CsPt₂Ag₃ (space group #191), (101̄0) face by PBE (remark: perhaps lowered by a distortion) -> surface energy γ 0.41 J/m2
Tl₃SbO₃ (space group #147) by r2SCAN+rVV10 -> cell volume per atom 22.1 A^3/atom